At the r2SCAN+U level, the neutral point defect $\mathrm{V_{O}}$ in HfMnO$_{3}$ (space group R3c) shows a change in total supercell magnetisation on introducing a vacancy of 0.00 μB.
According to r2SCAN+rVV10, ZnGe4(AsO4)6 (space group R-3) has a magnetic moment of 0.00 μB/atom.
According to r²SCAN, iron monosilicide (space group Pm$\bar{3}$m) (elements: metals) has a formation energy of the most stable exchange antisite pair of 3.96 eV.
According to HSE06, HgAg$_{2}$SiTe$_{2}$Se$_{2}$ (space group C2) has a theoretical direct gap E$_{g}$^dir of 1.01 eV.
At the r²SCAN level, Ti$_{8}$Al$_{2}$N$_{7}$ (space group R$\bar{3}$m) shows an E$_{f}$ of -1.67 eV/atom.
At the the study of adsorption in HSE06+D4 (starting from r2SCAN's structures) level, the (0001) ilmenite-type sodium bismuthate surface (slab: large) shows an adsorption energy E$_{ads}$ of OH calculated using HSE06 with the D4 dispersion correction of 2.37 eV.
At the r²SCAN level, SrCs$_{2}$SiO$_{4}$ (space group P2$_{1}$/m) shows a density of 4.67 g/cm^3, an E$_{compound}$ − E$_{competing}$ phases of -13 meV/atom and a cohesive energy (E$_{coh}$) of 5.06 eV/atom.
According to G0W0 with spin-orbit coupling, Pd$_{2}$Rb$_{2}$S$_{3}$ (space group Fmmm) has a theoretical bandgap energy of 2.20 eV.
At the r2SCAN+rVV10 level, GaAgTeSe (space group I2$_{1}$2$_{1}$2$_{1}$) shows a shear modulus of elasticity of 16 GPa and a Young's modulus of 43 GPa.
At the r2SCAN+rVV10 level, ThBiO (space group P4/nmm) shows a bulk elastic modulus of 99 GPa.
According to r²SCAN, the (10$\bar{1}$3) SnHf$_{2}$N MAX phase surface has a surface energy σ of 1.36 J m⁻².
At the r2SCAN+rVV10 level, Ca7Cd2Se3S6 (space group P-3m1) shows an atomic volume of 23.1 Å3/atom.
According to HSE06, Sn5Se9 (space group R-3m) has a theoretical bandgap energy of 0.05 eV.
According to r2SCAN+rVV10, Bi$_{5}$Ba$_{4}$As$_{2}$ (space group P2/m) has a density of 7.48 g/cm^3, an E$_{compound}$ − E$_{competing}$ phases of 40 meV/atom, a cohesive energy (E$_{coh}$) of 3.43 eV/atom and a Fermi-level density of states of 0.38 per eV per atom.
At the r2SCAN+D4 level, WTaSe$_{4}$ (space group P3m1) shows a bulk elastic modulus of 45 GPa.
According to QSGW with the vertex, TiHgTeO$_{6}$ (space group P312) has a QP energy gap at the vertex-corrected QSGW level of 3.75 eV and a lowest direct QP bandgap (QSGW incl. vertex correction) of 4.60 eV.
According to r²SCAN, the (111) Ta$_{2}$Sr$_{3}$O$_{8}$ surface (space group C2/c) has a surface energy σ of 0.66 J m⁻².
At the r2SCAN+rVV10 level, GeSeS (space group I4$_{1}$/acd) shows a density of 3.94 g/cm^3, an E$_{compound}$ − E$_{competing}$ phases of 4 meV/atom and a cohesive energy (E$_{coh}$) of 3.63 eV/atom. When GeSeS (β) is measured, the density is 3.6 g/cm³ (phase obtained by shock compression).
According to r²SCAN, AgLu$_{7}$Ge$_{4}$O$_{20}$ (space group P2$_{1}$/c) has a theoretical bandgap energy of 1.37 eV.
According to r²SCAN, Sc$_{4}$CsSe$_{4}$S$_{2}$ (space group P2/m) has an E$_{f}$ of -1.99 eV/atom.
At the r²SCAN level, the (201) surface of ZrPdAu2 (space group Pmmn) shows a surface energy σ of 1.35 J m⁻².
At the r2SCAN+rVV10 level, the (100) Yb$_{3}$SiO surface (space group Pnma) shows a surface energy σ of 1.06 J m⁻².
According to r²SCAN, Ti2Ta2Ni11Te (space group I-4m2) has a density of 9.64 g/cm^3, an E$_{compound}$ − E$_{competing}$ phases of 54 meV/atom, a cohesive energy (E$_{coh}$) of 5.30 eV/atom and a Fermi-level density of states of 0.41 per eV per atom.
According to r2SCAN+rVV10, TcMgO$_{4}$F (space group C2/c) has an energy gain upon hole self-trapping of 0.68 eV and a depth of the in-gap state of the self-trapped hole of 1.82 eV.